Computed values

Ga$_2$TeSe in P-3m1, 2D sheet, 1 layer
functional: PBE+D3
remark: doubtful
ionization energy: 5.4 eV

A-type Y2O3 in P-3m1
functional: HSE
theoretical largest gap near E$_F$: 5.790 eV
theoretical HOMO-LUMO energy gap ΔE$_{HL}$: 5.790 eV
expt.: Y2O3 (Ia-3): band gap 5.6 eV (approximate)

B$_4$PN$_3$ in P-43m
functional: GGA-PBE
m$_e$*: 0.35 m_e

SnSi$_3$C$_4$ in P-43m, N replacing C, 1 in 16
functional: r²SCAN
remark: doubtful
total magnetization of the cell: 0.105 Bohr magnetons
largest local spin magnetic moment μ$_{spin}$: 0.004 Bohr magnetons